Calculated properties

When Y3Li2Ag [P4/mmm] is calculated with HSE06, the calculated bandgap is 0.00 eV.

When Zr6CuAg [Pm-3] is calculated with EAM (force field), the elastic stiffness coefficient c11 is 185.3 GPa, the elastic stiffness coefficient c12 is 45.83 GPa and the elastic stiffness coefficient c44 is -52.76 GPa.